p(2×2)-O/Ir(111) (0.25 ML, fcc hollow), C atom (bonded to 3 H and Si; one of 3 alike) of intact adsorbed SiMe3(OH), adsorption density 0.98 nm⁻²
functional: r2SCAN ΔSCF on r2SCAN+rVV10 geometries
remark: not checked against measurements
core-level C 1s binding-energy shift (relative to C bonded to 3 H and Si in gaseous SiMe3(OH), after adding the adsorbate-free surface's work function): -0.47 eV
initial-state part of the C 1s shift (relative to C bonded to 3 H and Si in gaseous SiMe3(OH), after adding the adsorbate-free surface's work function): 1.16 eV
final-state (screening) part of the C 1s shift (relative to C bonded to 3 H and Si in gaseous SiMe3(OH), after adding the adsorbate-free surface's work function): -1.63 eV

pristine (101) facet of anatase TiO2, C atom (in C3H7O; bonded to 3 H and C; one of 2 alike) of the adsorbed product of the step Ti(OiPr)4 → Ti(OiPr)3* + OiPr*, adsorption density 0.86 nm⁻²
functional: PBEsol ΔSCF on r2SCAN+rVV10 geometries
remark: not checked against measurements; the product may have lower forms
core-level C 1s binding-energy shift (relative to C bonded to 3 H and C in gaseous Ti(OiPr)4): 0.01 eV